LDA+U gives BaMnF4 (Cmc2_1) (spins alternating (001) planes) a magnetic moment per atom of 0.0 μB per atom.
PET-OMAD-S (machine-learned potential) gives GeSi3C4 (P3m1) (on the lattice of PbSi3C4) a softest optical mode frequency at q = 0 (negative if unstable) of 142.4 cm-1.